According to rev-vdW-DF2, the reaction of Al(N(CH3)2)2* with NiCl2* to form Al(N(CH3)2)2Cl* and NiCl* on Al-terminated NiAl(100) (remark: this method puts whole depositions too far uphill) has a reaction energy with each species adsorbed separately of -0.32 eV.